HSE06 gives Ga4Al2P4SbAs [Cmmm, No. 65] (remark: doubtful: it includes the strain energy of another functional's geometry) an energy of mixing ΔE_mix (reference states: Ga2AlP2As and Ga2AlP2Sb, both in space group I4/mmm) of 8.712 meV atom⁻¹.